DFT results

When orthorhombic BrCl2F4IK4 (Amm2) is calculated with DFT (r2SCAN), the formation energy is -2.04 eV atom⁻¹.
We ran hybrid DFT (HSE06) on orthorhombic Ag3Cd4Mg2Y3 (Imm2) and found that its formation energy is -0.28 eV atom⁻¹.
When rhombohedral Al2In5P5Sb2 (R3m) is calculated with PET-OMAD-S (machine-learned potential), the formation energy is -0.18 eV atom⁻¹.
We ran DFT (r2SCAN) on orthorhombic BiLiSr (Pnma) and found that its formation energy is -1.01 eV atom⁻¹.
When a nanosheet of monoclinic BiGe2Sb3Te8 (Pm) (1 monolayer) is calculated with rev-vdW-DF2, the formation energy is -0.07 eV atom⁻¹.
We ran DFT (PBEsol) on Sc3ZnN (Imma) and found that its formation energy is -1.06 eV atom⁻¹.
We ran hybrid DFT (HSE06) on tetragonal AsBaCaF (P4/nmm) and found that its formation energy is -2.28 eV atom⁻¹.
We ran DFT (r2SCAN) on tetragonal AsBi3Hf4Sc4 (I4mm) and found that its formation energy is -0.58 eV atom⁻¹.
When Ca4PdN2 (Cmcm) is calculated with r2SCAN+D3(BJ)-ATM, the formation energy is -0.86 eV atom⁻¹.
We ran DFT (PBEsol) on tetragonal As8Cd4GeSn3 (I-4m2) and found that its formation energy is -0.04 eV atom⁻¹.
We ran MACE-MPA-0 (machine-learned potential) on tetragonal CoGeZr (P4/nmm) and found that its formation energy is -0.70 eV atom⁻¹.
We ran DFT (LDA) on orthorhombic AgCu3Mo2Te8 (F222) (remark: doubtful: it includes the strain energy of another functional's geometry) and found that its formation energy is 0.13 eV atom⁻¹.
We ran DFT (LDA) on trigonal CGe2Si3 (P3m1) (remark: doubtful: it includes the strain energy of another functional's geometry) and found that its formation energy is 0.34 eV atom⁻¹.
We ran MACE-MPA-0 (machine-learned potential) on V2Fe5Pt (C222) and found that its formation energy is -0.11 eV atom⁻¹.
When BaCu2Sb2Se6 (P-1) is calculated with hybrid DFT (HSE06), the formation energy is -0.58 eV atom⁻¹.
We ran DFT (r2SCAN) on Hf4MoWSi4 (P4/m) and found that its formation energy is -0.78 eV atom⁻¹.
We ran DFT (PBEsol) on Ti3V3Pb2O (P1) and found that its formation energy is -0.55 eV atom⁻¹.
We ran DFT (PBEsol) on MgPd2Ag6 (C2/m) and found that its formation energy is -0.17 eV atom⁻¹.
We ran rVV10 on monoclinic S2Se6Sn3Ta (P2/m) and found that its formation energy is -0.44 eV atom⁻¹.
We ran DFT (r2SCAN) on orthorhombic Ni2ScYZn (Imm2) and found that its formation energy is -0.46 eV atom⁻¹.
When La4AgAl (P4/mmm) is calculated with r2SCAN+SOC, the formation energy is -0.19 eV atom⁻¹.
We ran DFT (LDA) on orthorhombic As2LaScTe2 (Pmn21) (remark: doubtful: it includes the strain energy of another functional's geometry) and found that its formation energy is -1.17 eV atom⁻¹.
We ran r2SCAN+rVV10 on monoclinic Se3Tl2Zr (P21/m) (remark: doubtful: it includes the strain energy of another functional's geometry) and found that its formation energy is -1.05 eV atom⁻¹.
We ran MACE-MPA-0+D3(BJ) (machine-learned potential) on monoclinic As2In2ORb2 (C2/m) and found that its formation energy is -0.78 eV atom⁻¹.
When monoclinic FeNi4Pd (C2/m) is calculated with MACE-MPA-0 (machine-learned potential), the formation energy is -0.03 eV atom⁻¹.
We ran vdW-DF3-opt1 on rhombohedral Hf2NZn (R-3m) (remark: doubtful: it includes the strain energy of another functional's geometry) and found that its formation energy is -1.11 eV atom⁻¹.
We ran optPBE-vdW on rhombohedral LuNaPo2 (R-3m) (remark: doubtful: it includes the strain energy of another functional's geometry) and found that its formation energy is -1.04 eV atom⁻¹.
We ran PET-OMat-S (machine-learned potential) on Rb2AsSnH (P21/m) and found that its formation energy is -0.32 eV atom⁻¹.
When monoclinic AsP7Te6 (Pm) is calculated with DFT (LDA) (remark: doubtful: it includes the strain energy of another functional's geometry), the formation energy is 0.15 eV atom⁻¹.
We ran DFT (PBEsol) on orthorhombic lithium orthogermanate (Cmcm) and found that its formation energy is -2.07 eV atom⁻¹.
We ran optB88-vdW on monoclinic GeSi5 (P2/c) (remark: doubtful: it includes the strain energy of another functional's geometry) and found that its formation energy is 0.02 eV atom⁻¹.
When rhombohedral Au4Br8LiNa3 (R-3m) is calculated with vdW-DF2 (remark: doubtful: it includes the strain energy of another functional's geometry), the formation energy is -1.06 eV atom⁻¹.